Within r²SCAN+rVV10, a Si atom (bonded to 4 O, and to W of the surface) of intact adsorbed Si(OEt)4 on bare W(110) (coverage 0.88 per nm²) (remark: partly dissociated, with a bond stretched by over 18%; at best metastable, as a reacted form is lower) is found to have a d_min(Si–O) of 1.65 Å, a maximum Si–O bond length of 1.99 Å, a length of the Si-W bond to the substrate of 2.57 Å and a height z (z = 0 at the top heavy atom of the adsorbate-free surface) of 2.2 Å.
A surface Si atom (bonded to 3 O, and to O of the adsorbate; 1.7 Å below the adsorbate-free surface's top heavy atom) beside intact adsorbed OH on am-SiO2 with a surface OH concentration of 4.1 per nm² (adsorption density 0.69 nm⁻²) was studied in r²SCAN+rVV10 (remark: one small patch, and a learned potential made the glass; the surface is metastable, as it has a lower form; a bond of the surface opens), where its d_min(Si–O) equals 1.62 Å, its maximum Si–O bond length equals 1.64 Å and its silicon–oxygen bond distance to the adsorbate equals 1.60 Å.